Calculated properties

Calculations on Ga7N3Sb4 in #146 with PET-OMat-S (machine-learned potential) yield a ΔHf of 0.0 eV per atom. Calculations on AgEuTeF in #129 with BEEF-vdW yield an average volume per atom of 24 Å3/atom. With MACE-MPA-0 (machine-learned potential), we obtain for Ga5PBi2Sb2 in #160 a lowest Γ-point phonon frequency excluding acoustic modes (imaginary reported as negative) of 25.70 cm^-1. With DFT-HSE06, we obtain for GaPt2Zr2Sb in #122 (under uniaxial strain of +2.4% in the [110] direction, other dimensions fixed) a calculated minimum direct band gap of 1.270 eV. Calculations on Ba5Sb2P2 in #9 with r²SCAN+rVV10 yield an average volume per atom of 36 Å3/atom. With DFT-r2SCAN, we obtain for Rh3Pt in #65 (constrained to the PtPd3 lattice) a lowest Γ-point phonon frequency excluding acoustic modes (imaginary reported as negative) of 107.0 cm^-1. With vdW-DF3-opt1, we obtain for AuK4RbSb2 in #166 a hole effective mass mh* harmonically averaged over directions of 0.735 m_e. With MACE-MPA-0+D3(BJ) (machine-learned potential), we obtain for Ti2BiLiO6 in #99 a ΔHf of -2.6 eV per atom. Calculations on Ti2S2SeTe in P3m1 with r²SCAN+rVV10 yield an average volume per atom of 22 Å3/atom. With SG4, we obtain for Hg3SeTe2 in #119 an average volume per atom of 33 Å3/atom. Calculations on AgV3 in #223 with WC yield a total magnetic moment per atom of 0.2 Bohr magnetons per atom. With MEAM (force field), we obtain for MnFe2 in Cmcm (+2.4% biaxial strain in the (100) plane) a lowest Γ-point phonon frequency excluding acoustic modes (imaginary reported as negative) of 76.90 cm^-1. Calculations on ZrLiAsO5 in #15 with r²SCAN0+SOC yield an average volume per atom of 13 Å3/atom. With DFT (LDA), we obtain for NaMgTeI in P3m1 a calculated minimum direct band gap of 2.547 eV. With DFT-HSE06, we obtain for Zn2CdBe2Se5 in #160 a calculated E_gap of 2.4 eV. With DFT-PBEsol, we obtain for B4PAsSb2 in #160 (-0.5% [11-20] uniaxial strain) a lowest Γ-point phonon frequency excluding acoustic modes (imaginary reported as negative) of 78.64 cm^-1.